First-principles data

Hf2S3 (hafnium sulfide) [R-3], (11-20) surface plane, d_slab = 6.1 Å / DFT (PBEsol) / work function 4.6 eV
InGa7Se6S2 [P3m1], Cd substitutional on In (Cd_In), 1-in-4 replacement / HSE06+D3(BJ) (remark: doubtful) / cell spin magnetic moment 0.500 μB / maximum atom-resolved spin moment 0.127 μB
InSnSb (indium tin antimonide) [R3m], (11-20) surface plane, d_slab = 4.2 Å / mBEEF / work function 4.7 eV
Cs2KIrF6 (cesium potassium iridium fluoride) [Fm-3m], (110) surface plane, d_slab = 12.8 Å / hybrid DFT (HSE06) / mean NN distance 2.262 Å / distance between the top and bottom atomic planes of the slab 12.10 Å / min. internuclear distance 1.983 Å
V-Fe-Au compound VFe4Au [F-43m], neutral missing Fe atom (Va_Fe), 24-site supercell / DFT (PBEsol) (remark: doubtful) / N(E) within ~0.4 eV of E_F 0.874 states/eV per atom / spin polarisation near the Fermi level -13.99 % / cell spin magnetic moment 22.81 μB / maximum atom-resolved spin moment 2.161 μB
BaScAuTe3 (barium scandium gold telluride) [P21/m] / mBEEF (remark: doubtful: it includes the strain energy of another functional's geometry) / formation energy -1.3 eV atom⁻¹
Au-Ag-Cu-In compound Au2AgCuIn [R3m], (11-20) surface plane, d_slab = 4.5 Å / DFT (r2SCAN) / N(E) within ~0.2 eV of E_F 0.323 states/eV per atom
LiSrP (lithium strontium phosphide) [P-6m2], (11-20) surface plane, d_slab = 8.5 Å / hybrid DFT (HSE06) / valence band maximum below the vacuum level 3.2 eV
HfTa2Te6 [C2/m], sheet, 1 layer / DFT (LDA) / work function 4.9 eV
(010) La2C2O surface [C2/c], d_slab = 8.6 Å / DFT (PBEsol) / E_surf 0.8 J/m²
Ni-Cu compound Ni2Cu13 [P-1], (001) surface plane, d_slab = 13.9 Å / DFT (r2SCAN) / N(E) within ~0.2 eV of E_F 0.409 states/eV per atom
La-Rh-In compound LaRhIn2 [Cmcm], Ru substitutional on Rh (Ru_Rh), 1-in-8 replacement / GAM (remark: doubtful: it includes the strain energy of another functional's geometry) / ΔE_sub 1.1 eV